Calculated properties

crystal  symmetry  system  functional  remark  electron affinity (EA) [eV]
rhombohedral InGaAl3Sb5  R3m, #160  (11-20) surface plane, thickness t = 8.8 Å  r²SCAN  -  3.97
CaMgO2  -  (010)-oriented film, ~9 Å thick, outermost Mg replaced by Cu  r²SCAN  -  3.26
monoclinic CsAuSe3  C2/c, #15  (001) surface plane, thickness t = 10.6 Å  GGA-PBEsol  -  3.49
Rb2NaP  P63/mmc  (10-10) surface, 9.1 Å film  r²SCAN  -  1.99
trigonal KCdSbCl6  P312, #149  (11-20) surface plane, thickness t = 13.7 Å  N12-SX  -  2.83
monoclinic CsCl2  C2/m, #12  (010) surface plane, thickness t = 4.7 Å  HSE03  -  3.36
Ba2CoN2  -  (001)-oriented film, around 13 Å in thickness, indices relative to the ordered structure's axes  HSE  doubtful  0.90
monoclinic W2S3Te  C2/m, #12  2D sheet, N = 2 layers  HISS  -  3.24
monoclinic NaAsS2  C2/c, #15  (100) surface plane, thickness t = 13.2 Å  PBEsol+D3(BJ)  -  3.61
trigonal CdZn3Se2Te2  P3m1, #156  (11-20) surface plane, thickness t = 10.5 Å  GGA-PBEsol  -  3.89
trigonal MgYCuP2  P3m1, #156  (11-20) surface plane, thickness t = 16.0 Å  rMS-RPBEl  -  2.98
monoclinic HfSn3S4Se4  Cm, #8  2D sheet, N = 2 layers  TM  -  5.68